Calculations on an N atom (in NH; bonded to H, and to 3 Cu of the surface) of the adsorbed product of the step NH2* → NH* + H* (earlier: NH2 is adsorbed alone) on adsorbate-free Cu (111) facet (surface coverage 1.14 nm⁻²) with RPBE ΔSCF on r²SCAN+rVV10 geometries (remark: not checked against measurements; the product may have lower forms) yield a core-level N 1s binding-energy shift (relative to N bonded to 3 H in gaseous NH3, after adding the adsorbate-free surface's work function) of -4.46 eV.

Calculations on a complex of hydrogen in an interstitial position and hafnium-site barium in baddeleyite-type HfO₂ (total magnetic moment 1 μB for q = 0 and 0 μB for q = -1, metastable configuration at q = -1) with r²SCAN (remark: one charge is never the lowest (negative U); this method missed its lab check) yield a transition level above valence band (0/-1) of 0.72 eV and a transition level below conduction band (0/-1) of 3.87 eV.